Simulation summary

crystal  space group  theory  result
orthorhombic Pt₂Cu₃Ga  Pmm2  r2SCAN  nearest neighbours (Cu–Cu) 2.34 Å; nearest neighbours (Cu–Ga) 2.40 Å; nearest neighbours (Pt–Cu) 2.70 Å; nearest neighbours (Pt–Ga) 2.70 Å
cubic Li₆CaBr₈  Fm3̄m  r²SCAN shifted to the HSE06 gap  onset of direct absorption at 10 per μm 6.50 eV; direct absorption at 589 nm 0.00 per μm; efficiency of an ideal solar cell 0.5 μm thick by direct absorption 0.0 %
hexagonal BaMg₆In₄  P6̄m2  r2SCAN  width of hyperbolic range 0.00 eV; mean interband ε2 from 800 to 2500 nm 46
monoclinic Sr₂In₂Sn₃  C2/m  r2SCAN  elastic constant (C11) 58.1 GPa; elastic constant (C12) 30.2 GPa; elastic constant (C13) 18.4 GPa; elastic constant (C22) 71.2 GPa; elastic constant (C23) 27.2 GPa; elastic constant (C33) 80.2 GPa
orthorhombic HoMnSi  Pnma  r2SCAN  electrons per atom (filled shells, Ho 5d) 2.3; band centre from the Fermi level (filled shells, Ho 5d) -2.35 eV; electrons per atom (filled shells, Mn 3d) 5.6; band centre from the Fermi level (filled shells, Mn 3d) -3.01 eV; electrons per atom (filled shells, Si 3p) 3.4; band centre from the Fermi level (filled shells, Si 3p) -2.74 eV
YbGaGe  P63/mmc  r2SCAN  electrons per atom (filled shells, Ga 4p) 2.0; band centre from the Fermi level (filled shells, Ga 4p) -3.88 eV; electrons per atom (filled shells, Ge 4s) 1.2; band centre from the Fermi level (filled shells, Ge 4s) -9.25 eV; electrons per atom (filled shells, Ge 4p) 2.9; band centre from the Fermi level (filled shells, Ge 4p) -3.35 eV
cubic Eu₂ZnGa  Fm3̄m  r2SCAN  interband ε2 (0.5 eV) 58; interband ε2 (0.75 eV) 39; interband ε2 (1 eV) 27; interband ε2 (1.25 eV) 27; interband ε2 (1.5 eV) 19; interband ε2 (2 eV) 16
rhombohedral Bi₂TeS₂  R3̄m  r²SCAN+rVV10  volume 28.9 Å³/atom
tetragonal TaNb₂  I4/mmm  r2SCAN  width of hyperbolic range 0.00 eV; mean interband ε2 from 800 to 2500 nm 12
LaSnF7  P21/c  r2SCAN  elastic constant (C46) -19.9 GPa
orthorhombic Ti₃Pd₂Zn₃  Immm  r2SCAN  largest spin moment within a sphere 0.83 μB
Cu7Cd4As  Pnnm  r2SCAN  electrons per atom (filled shells, Cu 3d) 9.8; band centre from the Fermi level (filled shells, Cu 3d) -3.19 eV; electrons per atom (filled shells, Cd 4d) 10; band centre from the Fermi level (filled shells, Cd 4d) -9.37 eV; electrons per atom (filled shells, As 4s) 1.8; band centre from the Fermi level (filled shells, As 4s) -11.88 eV